Calculated properties

We ran r²SCAN+rVV10 on monoclinic Ba$_2$Rh$_2$Sb (C2/c) and found that its mean net atomic charge of Ba from Bader analysis is 1.13 e, its mean net atomic charge of Rh from Bader analysis is -0.94 e and its mean net atomic charge of Sb from Bader analysis is -0.39 e.

We ran r2SCAN meta-GGA on monoclinic BaGaH$_4$I (C2/m) and found that its m$_h$* at 6° from [10$\bar{1}$] is 1.4 m_0, its b-axis hole effective mass is 5.0 m_0 and its m$_h$* at 29° from [101] is 5.3 m_0.

When MnFe2Co3 (P4/mmm) is calculated with r²SCAN + SOC, the magnetocrystalline anisotropy constant is -0.055 MJ/m³, the E$_{MAE}$ is -0.0039 meV per magnetic atom and the spin magnetization is 2.36 T.

We ran r2SCAN meta-GGA on cubic Pb$_2$Sb$_2$O$_7$ and found that its density of states at the Fermi level with spin-orbit coupling is 0.35 per eV per atom.

We ran r2SCAN meta-GGA on monoclinic Pd$_5$AgAu$_{12}$ (C2/m) and found that its unscreened plasma frequency is 6.72 eV, its square root of the mean-square Fermi velocity is 9.82 ×10⁵ m/s, its ρ$_0$ × λ is 11.0 ×10⁻¹⁶ Ω m², its smallest intraband plasma frequency is 6.49 eV, its maximum Drude plasma frequency is 6.87 eV and its resistivity scaling figure of merit ρλ for the best axis is 10.7 ×10⁻¹⁶ Ω m².

We ran r2SCAN meta-GGA on tetragonal Ni$_{12}$GeSi$_3$ (P4/mmm) and found that its CIELAB lightness L* is 86, its CIELAB red-green coordinate a* is -2, its colour coordinate b* is 6 and its chroma (C*$_{ab}$) is 7.

We ran r2SCAN meta-GGA on orthorhombic FeCuZn$_4$ (Cmmm) and found that its small-sphere absorption in water over the 400–700 nm range is 13 μm²/μm³ and its small-sphere absorption in water over the 700–1350 nm range is 6.1 μm²/μm³.

When monoclinic C$_{11}$H$_{14}$N$_2$O$_4$S (P2$_1$) is calculated with r²SCAN+rVV10, the number of electrons in occupied 2p states per C atom is 2.8, the C 2p-band center vs. VBM (occupied states) is -5.41 eV, the number of electrons in occupied 1s states per H atom is 0.6, the H 1s-band center vs. VBM (occupied states) is -6.47 eV, the number of electrons in occupied 2p states per O atom is 4.6 and the O 2p-band center vs. VBM (occupied states) is -4.52 eV.

We ran r2SCAN meta-GGA on hexagonal Mg$_2$CuAl (P6$_3$/mmc) and found that its stiffness coefficient c$_{11}$ is 153 GPa, its stiffness coefficient c$_{12}$ is 56.0 GPa, its stiffness coefficient c$_{13}$ is 23.3 GPa, its stiffness coefficient c$_{33}$ is 115 GPa and its stiffness coefficient c$_{44}$ is 36.7 GPa.

We ran r2SCAN meta-GGA on Mg2PtCu (I-4m2) and found that its maximum ρλ over the transport axes is 10.4 ×10⁻¹⁶ Ω m².

We ran r²SCAN+rVV10 shifted to the HSE06 gap on rhombohedral CsBiZn$_2$Cl$_8$ (R$\bar{3}$) and found that its direct optical absorption onset E$_{onset}$ at 1 μm⁻¹ is 4.72 eV, its computed E$_{onset}$ − E$_g$ is 0.17 eV, its direct optical absorption onset E$_{onset}$ at 10 μm⁻¹ is 4.94 eV, its α$_{direct}$ at λ = 589 nm is 0.00 per μm and its ideal PCE at 0.5 μm absorber thickness (direct transitions only) is 0.0 %.

When monoclinic VCrAl (C2/m) is calculated with r2SCAN meta-GGA, the magnetic moment per atom is 0.0 μB per atom.

When orthorhombic Sr$_2$MnAs$_2$ (Cmc2$_1$) is calculated with r²SCAN+rVV10, the ΔH$_f$ is -1.2 eV atom⁻¹.

We ran r²SCAN+U+rVV10 on RbNaCuBr4 (P-1) and found that its magnetic moment per atom is 0.0 μB per atom.

We ran r²SCAN+rVV10 on Ba2Pd3SnSb4 (P-4m2) and found that its mean net atomic charge of Ba from Bader analysis is 1.28 e, its mean net atomic charge of Pd from Bader analysis is -0.62 e, its mean net atomic charge of Sn from Bader analysis is 0.13 e and its mean net atomic charge of Sb from Bader analysis is -0.21 e.

We ran r2SCAN meta-GGA on RbNp(AsO4)2 (R-3) and found that its As–O nearest-neighbor distance is 1.63 Å, its Np–O nearest-neighbor distance is 2.14 Å and its Rb–O nearest-neighbor distance is 3.13 Å.

When tetragonal YbNi$_2$Ge$_2$ (I4/mmm) is calculated with r2SCAN meta-GGA, the small-sphere absorption in water over the 400–700 nm range is 24 μm²/μm³ and the small-sphere absorption in water over the 700–1350 nm range is 7.0 μm²/μm³.

We ran r²SCAN + SOC on V6Mn5Ru (Immm) and found that its magnetocrystalline anisotropy constant is 0.11 MJ/m³, its E$_{MAE}$ is 0.010 meV per magnetic atom and its spin magnetization is 0.06 T.

When monoclinic K$_3$CeCr$_2$O$_8$ (Cm) is calculated with r²SCAN+U, the ΔH$_f$ is -2.4 eV atom⁻¹.

We ran r2SCAN meta-GGA on orthorhombic Sc$_2$Co$_5$B$_4$ (Fmmm) and found that its bare Drude plasma energy is 2.97 eV, its lowest principal unscreened plasma frequency is 2.47 eV, its lowest-energy plasmon is 16.50 eV, its Q$_{LSP}$ (−ε′/ε″) at 633 nm is 0.12, its solar absorptance α$_s$ (opaque) is 44 % and its light transmittance τ$_v$ of a 10 nm layer is 30 %.

We ran r²SCAN+U on rhombohedral InAlCr$_2$O$_6$ (R3) and found that its ΔH$_f$ is -2.5 eV atom⁻¹.

We ran r2SCAN meta-GGA on cubic MgMn$_4$S$_8$ (F$\bar{4}$3m) and found that its unscreened plasma frequency is 2.13 eV, its square root of the mean-square Fermi velocity is 3.39 ×10⁵ m/s, its ρ$_0$ × λ is 38.1 ×10⁻¹⁶ Ω m² and its spin polarization P of the electric current is 100 %.

When RbCuBr2F (P21/m) is calculated with HSE06 hybrid DFT, the max abs(m) in Cu atomic spheres is 0.67 μB and the max abs(m) in Br atomic spheres is 0.11 μB.

We ran r²SCAN+U on tetragonal SrMg$_{30}$CoO$_{32}$ (P4/mmm) and found that its Co atomic magnetic moment μ(Co) is 2.53 μB.